Simulation summary

We ran RPBE on a regular Hf-O bond near the interface of HfO2/nitrided SiO2 on Si(001) (1.1 Å into the amorphous SiO2 from interface 2, the first interface of SiO2 with HfO2, total charge 0, reaction: Hf-O + H2O → Hf-OH + H-O) (remark: one path at one site in one model; the end is hardly a minimum; not checked against measurements) and found that its formation energy of the final state from the neutral site and gas-phase H<sub>2</sub>O is 2.62 eV.